Calculated properties

Compound, Symmetry, Case, Theory, Remark, Result
V3Mo, Fm-3m, -, HSE12, -, density of states within about 0.4 eV of the Fermi energy 1.046 states/eV per atom
K2O4PTl, Imm2, "(100)-oriented surface, film 11.3 angstroms in thickness", HISS, -, computed bandgap 5.09 eV
CuPd4Sn, C2/m, "(010)-oriented surface, film 17.2 angstroms in thickness", SOGGA, -, density of states within about 0.2 eV of the Fermi energy 0.490 states/eV per atom
wurtzite CdSe, -, "mercury substitutional on cadmium (Hg_Cd), substituted fraction x = 1/18", PBEsol+D3(BJ), doubtful: it includes the strain energy of another functional's geometry, ΔE_sub 0.66 eV
AlRh3Zn2, Cmmm, "(010)-oriented surface, film 18.9 angstroms in thickness", HSE06, -, WF 4.82 eV
Fe2P2O7, C2/m, -, LDA+U, -, maximum local spin moment 3.734 Bohr magnetons
N5Nb4, I4/m, "phosphorus substitutional on nitrogen (P_N) (4-fold site), dopant: P, 20%", AM05, -, density of states within about 0.4 eV of the Fermi energy 0.441 states/eV per atom
Cl6NaTl2Y, R-3, "(11-20)-oriented surface, film 3.8 angstroms in thickness", SOGGA, doubtful: it includes the strain energy of another functional's geometry, specific surface energy 0.30 J/m²
BaLaSi2, Cmcm, -, r²SCAN, -, mean atomic volume 29.2 Å^3/atom
Cs2F6IrK, Fm-3m, "(110)-oriented surface, film 9.6 angstroms in thickness", optPBE-vdW, -, electron affinity (EA) 2.58 eV
O9Sr3Ta2Zn, P-3m1, -, SCAN+rVV10, -, computed bandgap 3.88 eV
Mg3Y3RhAgAu, P-6, -, PET-MAD-S 1.6 (machine-learned potential), -, mean atomic volume 22.5 Å^3/atom
Au2S4SnSr, I222, "(010)-oriented surface, film 11.4 angstroms in thickness", r²SCAN, -, avg. NN distance r_NN 2.422 Å; vertical distance between the film's topmost and bottommost nuclei 10.61 Å; shortest nearest-neighbor distance 2.320 Å
C3Mo4, R3m, "(11-20)-oriented surface, film 7.5 angstroms in thickness", r²SCAN, -, density of states within about 0.2 eV of the Fermi energy 0.526 states/eV per atom
Al2CuTi, R-3m, -, LDA, -, density of states within about 0.2 eV of the Fermi energy 0.752 states/eV per atom
Cu2In2PdPtZr2, P-4m2, "nickel substitutional on copper (Ni_Cu) (site 1 of 2), substituted fraction x = 1/8", r²SCAN, -, ΔE_sub -0.03 eV
Al2Ca3Ga4, C2/m, "neutral missing gallium atom (V_Ga) (4-fold site), 27-site supercell, all Δμ = 0 relative to the elemental phases", PET-OMAD-S (machine-learned potential), -, energy of formation 1.58 eV
Ag3AuIn4Nb4, Imm2, -, r²SCAN, -, average distance between Ag and its 11 nearest neighbours 2.959 Å
Cu4PtTa, F-43m, "palladium substitutional on copper (Pd_Cu), substituted fraction x = 1/16", r²SCAN, -, density of states within about 0.4 eV of the Fermi energy 0.440 states/eV per atom
Co2CuRu, P4/mmm, "neutral missing ruthenium atom (V_Ru), supercell size: 32 atoms", r²SCAN+rVV10, -, density of states within about 0.4 eV of the Fermi energy 0.626 states/eV per atom; near-E_F spin polarization -32.47 %; M_tot per cell 44.14 Bohr magnetons; maximum local spin moment 2.115 Bohr magnetons
Ta4FePt, P4/mcc, -, r²SCAN, -, mean atomic volume 16.5 Å^3/atom
CaFHO, Pmn2_1, "(100)-oriented surface, film 5.3 angstroms in thickness", LDA, doubtful: it includes the strain energy of another functional's geometry, specific surface energy 1.07 J/m²
CrNaSe2, R3m, "(11-20)-oriented surface, film 9.3 angstroms in thickness", rMS-RPBEl, -, net magnetic moment μ 0.75 μB/atom
Ag3CuLa2Sn4, P-4m2, "neutral silver-on-tin antisite defect (Ag_Sn) (site 2 of 3), supercell size: 30 atoms", r²SCAN, -, density of states within about 0.4 eV of the Fermi energy 0.372 states/eV per atom